Formula  Symmetry  Method  Theoretical band gap [eV]
BeHg4Te5  I-4  HSEsol  0.5